With DFT (r2SCAN), we obtain for Eu2H3Br (space group P-3m1) a density-of-states mass of conduction electrons of 1.3 m_e, a Nc at room temperature of 3.8e+19 per cm³, an energy distance to the next-lowest conduction band with the same spin orientation of 0.56 eV, a separation between Ec↑ and Ec↓ of 0.43 eV, a mh* of 0.21 m_e and a hole DOS effective mass of 0.20 m_e.
Calculations on C6H5O3N (space group P21) with r2SCAN+rVV10 yield a formation enthalpy of -0.43 eV/atom.
Calculations on Ba4CaZn (space group P4/mmm) with DFT (r2SCAN) yield a dNN(Ba–Zn) of 3.51 Å, a minimum Ba–Ba interatomic distance of 3.80 Å and a minimum Ca–Ca interatomic distance of 4.17 Å.
Calculations on LaCoAsN (space group P4/nmm) with DFT (r2SCAN) yield a compression modulus of 143 GPa.
With r2SCAN+U, we obtain for LaMgCrSnO6 (space group Pc) a density-of-states mass of conduction electrons of 1.7 m_e, a Nc at room temperature of 5.6e+19 per cm³, an energy distance to the next-lowest conduction band with the same spin orientation of 0.00 eV, a separation between Ec↑ and Ec↓ of 0.44 eV, a mh* of 3.3 m_e and a hole DOS effective mass of 2.4 m_e.
With r2SCAN+U, we obtain for K2UCl6 (space group P-1) a volume of 32.4 Å^3/atom.
Calculations on Pd8Au2P (space group Immm) with DFT (r2SCAN) yield an imaginary part of the interband dielectric function at 3 eV of 11 and an imaginary part of the interband dielectric function at 5 eV of 5.5.
With DFT (r2SCAN), we obtain for ZnBeO2 (space group I-42d) a hole effective mass in the ab plane of 2.3 m_e and a hole effective mass along the c axis of 1.5 m_e.
With DFT (r2SCAN), we obtain for Sr2MgZn2 (space group Immm) (remark: metallic, and in good metals electrons carry most of the heat) a Pugh's ratio B/G of 1.96, a speed of longitudinal sound waves of 3.65 km s⁻¹, a shear-wave speed cs of 2.01 km s⁻¹, a Debye sound velocity vD of 2.24 km s⁻¹, a Debye temperature of 218 K and an amorphous limit of the lattice thermal conductivity of 0.45 W m⁻¹ K⁻¹.
With DFT (r2SCAN), we obtain for BaAuAl2 (space group R-3m) a L* value of 67, a colour parameter a* of 6, a colour coordinate b* of -2 and a metric chroma C*ab of 6.
With DFT (r2SCAN), we obtain for ZrNb5 (space group Cmmm) a G-modulus of 24.5 GPa, an E of 69.6 GPa, a negative ratio of transverse to axial strain of 0.42, a theoretical density of 8.18 g/cm^3, a bulk modulus −V(∂P/∂V) of 151 GPa and a universal anisotropy index A^U of 2.5.
With DFT (r2SCAN), we obtain for MnNi2Rh (space group P4/mmm) a L* value of 82, a colour parameter a* of -4, a colour coordinate b* of -2 and a metric chroma C*ab of 4.
Calculations on SrRhSn2 (space group Cmcm) with DFT (r2SCAN) yield a number of electrons in occupied 4d states per Rh atom of 8.6, a centre of gravity of the occupied Rh 4d states with respect to the Fermi energy of -2.34 eV, a number of electrons in occupied 5s states per Sn atom of 1.5, a centre of gravity of the occupied Sn 5s states with respect to the Fermi energy of -7.47 eV, a number of electrons in occupied 5p states per Sn atom of 2.9 and a centre of gravity of the occupied Sn 5p states with respect to the Fermi energy of -2.79 eV.
Calculations on NaGaUCl6 (space group P-31c) with r2SCAN+U yield a number of electrons in occupied 3p states per Cl atom of 5.4 and a centre of gravity of the occupied Cl 3p states with respect to the top of the valence band of -2.65 eV.
Calculations on RbThBS4 (space group P21/m) with hybrid DFT (HSE06) yield a calculated bandgap energy of 3.19 eV.
Calculations on TlAg(CO3)2 (space group R-3) with DFT (r2SCAN) yield a G-modulus of 20.2 GPa, an E of 55.7 GPa, a negative ratio of transverse to axial strain of 0.38, a theoretical density of 5.82 g/cm^3, a bulk modulus −V(∂P/∂V) of 69.9 GPa and a universal anisotropy index A^U of 0.94.
With r2SCAN+U shifted to the HSE06 gap, we obtain for Ba2CeUO6 (space group I4/m) a no(589 nm) of 1.99 and a RI at 589 nm (along c) of 2.02.
With r2SCAN+rVV10, we obtain for LaY2Sb3 (space group P-3m1) a formation enthalpy of -1.44 eV/atom.
Calculations on C4H9CuNO3 (space group P21/c) with r2SCAN+rVV10 yield a hole DOS effective mass of 16 m_e, a Nv at room temperature of 1.6e+21 per cm³ and an energy offset ΔE to the next same-spin valence band of 0.00 eV.
With DFT (r2SCAN), we obtain for V4MoSn (space group Cmmm) a number of electrons in occupied 5p states per Sn atom of 3.1 and a centre of gravity of the occupied Sn 5p states with respect to the Fermi energy of -3.77 eV.
With r2SCAN+U+rVV10, we obtain for CoPdBr4 (space group C2/c) an average net Bader charge per Co atom of 1.12 e, an average net Bader charge per Pd atom of 0.48 e and an average net Bader charge per Br atom of -0.40 e.
Calculations on Sr2Ag2In (space group C2/m) with DFT (r2SCAN) yield a L* value of 82, a colour parameter a* of 3, a colour coordinate b* of 0.00 and a metric chroma C*ab of 3.
Calculations on Ca2GaBiAs (space group P21/m) with hybrid DFT (HSE06) yield a calculated bandgap energy of 0.00 eV.
Calculations on NiCoSe4 (space group P2/m) with r2SCAN+rVV10 yield a (ρλ)_max (worst transport axis) of 34.3 ×10⁻¹⁶ Ω m².